Ge4PoSTe2 in Fmm2, #42 (+2.4% equibiaxial strain in (001)) was studied in DFT (r2SCAN), where its computed band-gap energy equals 0.33 eV.
Pt3Se6Te2Ti in P3m1, #156 (using the HfPt3Se6Te2 cell parameters) was studied in HSE12, where its computed band-gap energy equals 0.00 eV.
Cl4Ge2H2 in P21/c, #14 was studied in hybrid DFT (HSE06), where its computed direct band gap equals 5.388 eV.
Within DFT (LDA), Ni2Pd2Sn3 in Amm2, #38 is found to have a density of states within about 0.2 eV of the Fermi energy of 0.477 states/eV per atom.
Co6Li2CdSi3 in Cmmm (on the lattice of Co6Zn2CdSi3) was studied in DFT-PBEsol (remark: doubtful: the average over energy may be far from the value at the Fermi level itself, and can even change the other way), where its density of states within about 0.4 eV of the Fermi energy equals 0.828 states/eV per atom.
Within DFT (r2SCAN), CdHg2O4Zn in Cmmm, #65 is found to have a V/N of 13.3 A^3/atom.
Within DFT-PBEsol, Al3Ni in Pmmm, #47 is found to have a density of states within about 0.2 eV of the Fermi energy of 0.400 states/eV per atom and a mean Fermi speed of 7.436 10⁵ m/s.
Within hybrid DFT (HSE06), CoRuSi2Ti2 in R3m, #160 is found to have a density of states within about 0.2 eV of the Fermi energy of 0.465 states/eV per atom.
Within DD-RSH-CAM, rocksaline MgMoN2 ([11-20], [0001] shear strain component = +1.5%) is found to have a computed band-gap energy of 1.26 eV.
Within GW (G0W0@HSE06), Si5Ge4Sn in Imm2 (at 2 GPa) is found to have a computed band-gap energy of 0.66 eV.
Within DFT (r2SCAN), IrLi2Mg in F-43m, #216 is found to have a lowest q = 0 optical phonon frequency ν_opt (minus sign if imaginary) of 195.8 cm-1.
Al2LaLi3 in P6/mmm, #191 (+1% strain applied along the [11-20] axis) was studied in DFT-PBEsol (remark: doubtful: the cells may differ in a second way, such as a distortion that only some of them made, so their differences needn't come from the stated change), where its density of states within about 0.2 eV of the Fermi energy equals 0.715 states/eV per atom.
Within PET-OMat-S (machine-learned potential), Hg4MgS2Se4Zn in Cm, #8 (remark: without LO-TO splitting) is found to have a highest optical phonon frequency at Γ of 327 cm-1.
Within DFT (r2SCAN), Ge3HfSe12Sn2 in P1, #1 is found to have a V/N of 29.8 A^3/atom.
CuNb4Te8 in F-43m, #216 was studied in PET-OMat-S (machine-learned potential) (remark: without LO-TO splitting), where its highest optical phonon frequency at Γ equals 231 cm-1.
33R-CSi (external pressure of 8 GPa) was studied in hybrid DFT (HSE06), where its computed band-gap energy equals 2.92 eV. As measured, CSi (33R, R3m) at ambient pressure has a band gap of 3.0 eV (4.2 K).